Calculated properties

According to r2SCAN meta-GGA, a neutral Ti vacancy defect in hafnium titanium silicide (HfTiSi2) (space group P21/m) (32-atom cell, from the pure elements) (remark: doubtful: it includes the strain energy of another functional's geometry) has a formation enthalpy of 3.44 eV. At the EAM (force field) level, Co2Cu (space group I4/mmm) shows a Voigt–Reuss–Hill shear modulus of 61.53 GPa, a Young's modulus (Voigt–Reuss–Hill average) of 162.9 GPa, a stiffness matrix element C11 of 266.6 GPa, a stiffness matrix element C12 of 66.97 GPa, a stiffness matrix element C13 of 130.7 GPa and a stiffness matrix element C33 of 195.5 GPa. At the PW91 level, a neutral Ti vacancy defect (site 1 of 3) in barium strontium titanium oxide (Ba2SrTi3O9) (space group P4mm) (30-atom cell) (remark: doubtful: the moment doesn't fit the electron count, so bands are partly filled on this k-mesh) shows a net μ_spin per cell of 3.86 μ_B and a maximum local spin moment of 0.544 μ_B. At the DFT (PBEsol) level, titanium tantalum niobium carbide (TiTaNbC3) (space group P3m1) shows a unit-cell edge length a of 3.115 Å and a c lattice constant of 7.601 Å. According to DFT-LDA, Ni2GeSi(100) (space group P21) (4.6 Å film) has a DOS near E_F (about ±0.2 eV) of 0.409 states/eV per atom. According to r2SCAN meta-GGA, a (100)-oriented surface of ZrSiS (zirconium silicon sulfide) (space group P4/nmm) (5.3 Å film) has a surface energy of 1.88 J m⁻². At the DFT (PBEsol) level, Ti3C2Ge MAX phase shows a DOS near E_F (about ±0.4 eV) of 0.298 states/eV per atom. At the PBE+D3 level, a (110)-oriented surface of stishovite (silicon dioxide) (11.9 Å film) (remark: doubtful: it includes the strain energy of another functional's geometry) shows a surface energy of 1.62 J m⁻². When SiO2 (amorphous) is measured, the mean surface energy is 0.26 J/m² (296 K, total surface energy (enthalpy), heat of solution). According to HSE06 hybrid DFT, a two-dimensional (2D) nanosheet of CdBr2 (cadmium(II) bromide) has a calculated maximum gap around the Fermi energy of 4.553 eV and a calculated HOMO-LUMO energy gap ΔE_HL of 4.553 eV. At the DFT (PBEsol) level, niobium tungsten silicide (NbWSi4) (space group P-1) shows an atomic volume of 13.9 A^3/atom. At the PBE+D3(BJ) level, Al2Se3 (aluminium selenide) (space group Cc) shows a calculated maximum gap around the Fermi energy of 1.970 eV and a calculated HOMO-LUMO energy gap ΔE_HL of 1.970 eV. Experimentally, it has a band gap of 3.1 eV (α, monoclinic). According to MACE-MPA-0 (machine-learned potential), mercury zinc telluride (HgZnTe2) (space group R3m) has an atomic volume of 33.3 A^3/atom. According to DFT (PBEsol), a (100)-oriented surface of ZrTiO4 (zirconium titanate) (space group C2/m) (12.1 Å film) has a VBM depth below vacuum of 7.39 eV. According to vdW-DF-cx, a Sn substitutional on Bi (site 3 of 5) in Bi5SbSe6 (space group P3m1) (1 in 15) (remark: doubtful: it includes the strain energy of another functional's geometry) has an energy of substitution of -0.22 eV. At the r2SCAN meta-GGA level, TiHfCSi(010) (space group Pmc21) (14.4 Å film) (remark: doubtful: it includes the strain energy of another functional's geometry) shows a surface energy of 2.14 J m⁻². According to PBE+D3(BJ), a sheet of TaMoS4 (space group C2/m) (2 layers) has an energy of cleavage of 0.57 J m⁻².